DFT results

Substitutional Cl on the S site adjacent to substitutional C on the S site in molybdenite (MoS2) (P6_3/mmc, No. 194) (2H polytype, at the measured lattice, charge -1, atom: Cl with 3 Mo at 2.56 Å, 1 C at 2.81 Å and 8 S at 3.19 to 3.30 Å, part of the defect) was studied in HSE06 ΔSCF on r²SCAN geometries (remark: such values missed their lab check, which had only other elements), where its Cl 2p core-level shift with respect to Cl_S in the +1 charge state equals -1.83 eV. Cl on S's site next to Mo on W's site in 2H-WS2 (P63/mmc) (2H polytype, at the measured lattice, charge +1, atom: Cl with 1 Mo at 2.46 Å, 2 W at 2.46 Å and 7 S at 3.16 to 3.18 Å, part of the defect) was studied in PBEsol ΔSCF on r²SCAN geometries (remark: such values missed their lab check, which had only other elements), where its Cl 2p core-level shift with respect to Cl_S in the +1 charge state equals -0.10 eV. Within PBEsol ΔSCF on r²SCAN geometries, substitutional Mg on the Si site adjacent to substitutional Cl on the C site in 4H-SiC (4H polytype, charge +1, on the C site with 4 Si at 1.89 Å and the Si site with 4 C at 1.89 to 1.90 Å, atom: Cl with 3 Si at 2.24 to 2.31 Å and 1 Mg at 2.33 Å, part of the defect) (remark: such values missed their lab check, which had only other elements) is found to have a Cl 2p core-level shift with respect to Cl_C in the +3 charge state of -0.89 eV. Within HSE06 ΔSCF on r²SCAN geometries, substitutional Cl on the O site adjacent to substitutional Cl on the O site in cubic Cu2O (Pn-3m, No. 224) (charge -2, atom: Cl with 4 Cu at 2.17 to 2.54 Å and 1 O at 2.77 Å, part of the defect) (remark: such values missed their lab check, which had only other elements) is found to have a Cl 2p core-level shift with respect to Cl_O in the +1 charge state of -4.48 eV.